Task: estimate the DD-r²SCAN result for N on O's site next to a vacancy of Zn in wurtzite ZnO in P63mc (net spin 0 μB at charge +3 and 1 μB at charge +2, in a metastable form at charge +2) (remark: it has rearranged away from the named sites; the same atoms are lower as another defect; one charge is never the lowest (negative U); from an extrapolated curve; such values missed their lab check).
Answer: relaxation energy in charge state +2, from the equilibrium geometry of charge state +3 1.63 eV and Huang–Rhys factor in charge state +2, starting from the geometry of charge state +3 50